| Formula | Symmetry | Case | Theory | Remark | E_surf [J/m2] | measured |
|---|---|---|---|---|---|---|
| wurtzite InN | P63mc | (11-20) surface, 5.4 Å film | PET-OMAD-S (machine-learned potential) | - | 1.5 | - |
| beta-cristobalite SiO2 (110) surface | I-42d | 10.7 Å slab | PBE+D4 | - | 2.1 | SiO2 (amorphous): mean surface energy 0.27 J/m² (surface enthalpy) |
| hexagonal Ag3As (0001) surface | P63/mmc | 7.2 Å slab | PBE | - | 0.6 | - |
| trigonal Hg2Cd2SeTe3 (11-20) surface | P3m1 | 4.5 Å slab | PET-OMat-S (machine-learned potential) | - | 0.1 | - |
| cuprite (Cu2O) | - | (111)-oriented surface, 4.9 Å slab | PBE+U | doubtful: it includes the strain energy of another functional's geometry | 0.7 | - |
| rhombohedral PbIn (11-20) surface | R-3m | 10.5 Å slab | PET-MAD-S 1.6 (machine-learned potential) | - | 0.4 | - |
| hexagonal ZrHfN2 (11-20) surface | P-6m2 | 4.7 Å slab | PBEsol | - | 2.8 | - |
| orthorhombic AlGaInP3 (010) surface | Imm2 | 5.9 Å slab | MACE-MPA-0 (machine-learned potential) | - | 0.7 | - |
| orthorhombic Ga2SeS (100) surface | Pmn21 | 7.5 Å slab | PBEsol | - | 0.5 | - |
| monoclinic Al2In3P2As3 (010) surface | Cm | 8.3 Å slab | r²SCAN | - | 0.7 | - |
| TeO2 | P43212 | (101) surface, 8.1 Å film | PBEsol | - | 0.4 | - |
| orthorhombic Sn2Nb (010) surface | Fddd | 7.4 Å slab | PET-MAD-S 1.6 (machine-learned potential) | - | 1.2 | - |
| rhombohedral Zn3BeS3Se (11-20) surface | R3m | 7.5 Å slab | PET-MAD-S 1.6 (machine-learned potential) | - | 0.4 | - |
| cubic CdF2 (110) surface | - | 21.0 Å slab | PBEsol | - | 0.6 | - |
| trigonal CrTiSe2 (10-10) surface | P-3m1 | 9.5 Å slab | PBE | - | 0.5 | - |
| orthorhombic GaCa (100) surface | Cmcm | 3.9 Å slab | PBEsol | - | 0.7 | - |
| hcp Co | P63/mmc | (10-10) surface, 10.6 Å film | EAM (force field) | - | 2.4 | Co (β (HCP), P63/mmc): mean surface energy 2.1 J/m² |
| cubic NiCo (001) surface | Fd-3m | 5.2 Å slab | PBEsol | - | 2.9 | - |
| cubic W (111) surface | Im-3m | 4.6 Å slab | EAM (force field) | - | 3.0 | W (Im-3m): mean surface energy 2.9 J/m² (crystal-vapour) |
| monoclinic Ru2GeSi (001) surface | P21 | 14.5 Å slab | PBEsol | doubtful: it includes the strain energy of another functional's geometry | 2.4 | - |
| TaNbC2 | R-3m | (11-20) surface, 7.9 Å film | WC | doubtful: it includes the strain energy of another functional's geometry | 3.6 | - |
| cubic AlSb (110) surface | - | 19.6 Å slab | PET-OMAD-S+D3(BJ) (machine-learned potential) | - | 0.9 | - |
| rhombohedral In2SiS (11-20) surface | R3m | 6.4 Å slab | r²SCAN+rVV10 | doubtful: it includes the strain energy of another functional's geometry | 0.6 | - |
| orthorhombic NiFeSi2 (010) surface | Pmn21 | 15.9 Å slab | PBEsol | doubtful | 3.1 | - |
| RhPt | R-3m | (11-20) surface, 9.5 Å film | PET-OMAD-S (machine-learned potential) | - | 2.4 | - |
| Cu3Al | P21/m | (010) surface, 6.7 Å film | PET-OMAD-S (machine-learned potential) | - | 1.7 | - |
| antifluorite Li2O (311) surface | - | 12.6 Å slab | MACE-MPA-0+D3(BJ) (machine-learned potential) | - | 2.0 | - |
| tetragonal Al2NiMn (110) surface | P4/mmm | 9.9 Å slab | r²SCAN | - | 1.8 | - |
| cubic ReSTe (001) surface | F-43m | 15.0 Å slab | LDA | doubtful: it includes the strain energy of another functional's geometry | 0.8 | - |
| CsCl-type TlI (110) surface | - | 8.9 Å slab | r²SCAN | - | 0.1 | - |
| orthorhombic PtTiSi (010) surface | Pnma | 7.6 Å slab | MACE-MPA-0+D3(BJ) (machine-learned potential) | - | 2.9 | - |
| orthorhombic PtIrSi2 (100) surface | Pmn21 | 3.5 Å slab | PET-OMat-S (machine-learned potential) | - | 1.4 | - |